{"compound": "β-Si3N4(0001) with Si–H and NH densities of 6.0 and 6.0 nm⁻²", "system": "recoil ejection of H from the surface, outward normal impulse on the hydrogen atom, bound to 1 surface nitrogen atom and recessed 0.37 Å from the highest atom, recoil energy 5.23 eV, one trajectory in a 1.50 nm² cell at 0 K", "method": "r²SCAN molecular dynamics", "magnetic moment within the H's atomic spheres (at 1.84 fs) [μB]": 0.00, "magnetic moment within the H's atomic spheres (at 4.6 fs) [μB]": 0.23, "magnetic moment within the H's atomic spheres (at 10.62 fs) [μB]": 0.36, "magnetic moment within the H's atomic spheres (at 18.39 fs) [μB]": 0.38, "magnetic moment within the H's atomic spheres (at 26.32 fs) [μB]": 0.38, "magnetic moment within the H's atomic spheres (at 34.43 fs) [μB]": 0.38}
{"compound": "Si(111), with one H on each top Si atom, then modified (added H: 6.9 per nm²)", "system": "recoil ejection of H from the surface, kick along the outward normal to the H atom, which has 1 H-Si bond to the surface and is outermost, 1.15 nm² cell at 0 K, one trajectory after a recoil of 4.243 eV", "method": "r²SCAN molecular dynamics", "magnetic moment within the H's atomic spheres (at 1.94 fs) [μB]": 0.00, "magnetic moment within the H's atomic spheres (at 4.16 fs) [μB]": 0.00, "magnetic moment within the H's atomic spheres (at 7.02 fs) [μB]": 0.20, "magnetic moment within the H's atomic spheres (at 11.61 fs) [μB]": 0.32, "magnetic moment within the H's atomic spheres (at 20.76 fs) [μB]": 0.36}